Calculated properties

Compound & Space group & System & Method & Remark & Result \\
\hline
monoclinic HfO2 & P21/c & Sn on Hf's site next to a vacancy of O, in its lowest form at each charge & DD-r2SCAN & not checked against measurements & Ω$_{rel}$ for q = +2 with E$_{F}$ at the valence-band maximum -1.1 Å³; relaxation volume of the defect with charge +2, electron chemical potential at the CBM 1.4 Å³; linear strain dependence of the formation energy under in-plane biaxial tension on (001), defect charge +2, Fermi level pinned at the valence band edge 42 meV/%; rate of change of formation energy with axial tensile strain, stress applied along [100] only, charge +2, electron chemical potential at the valence band maximum 50 meV/% \\
c-silicon & - & As–vacancy pair (E center) ($\mathrm{As_{Si}}$–$\mathrm{V_{Si}}$), in its lowest form at each charge & hybrid DFT (HSE06) & the spin is unsure & Ω$_{rel}$ for q = -1 with E$_{F}$ at the valence-band maximum -22.5 Å³; relaxation volume of the defect with charge -1, electron chemical potential at the CBM -19.7 Å³; lowest (most negative or least positive) strain derivative of the formation energy among defect orientations, (001) biaxial tension, charge state -1, Fermi level at the valence band maximum 82 meV/%; upper bound over defect orientations of the formation energy change per unit tensile biaxial strain in the (001) plane, charge -1, Fermi level at VBM 219 meV/%; strain derivative of the defect formation energy for uniaxial stress along [110] (tensile strain positive), charge state -1, E$_{F}$ at the VBM, minimum over defect orientations 11 meV/%; upper limit over orientations of the formation energy vs. tensile strain slope, uniaxial stress along [110], charge -1, Fermi energy at the valence band edge 194 meV/% \\
4H-silicon carbide & - & N-O pair ($\mathrm{N_{C}}$–$\mathrm{O_{i}}$), in its lowest form at each charge & DFT (r2SCAN) & not checked against measurements & Ω$_{rel}$ for q = +1 with E$_{F}$ at the valence-band maximum 7.1 Å³; relaxation volume of the defect with charge +1, electron chemical potential at the CBM 7.5 Å³; linear strain dependence of the formation energy under in-plane biaxial tension on (001), defect charge +1, Fermi level pinned at the valence band edge -330 meV/%; strain derivative of the defect formation energy for uniaxial stress along [100] (tensile strain positive), charge state +1, E$_{F}$ at the VBM, minimum over defect orientations -204 meV/%; upper limit over orientations of the formation energy vs. tensile strain slope, uniaxial stress along [100], charge +1, Fermi energy at the valence band edge 13 meV/% \\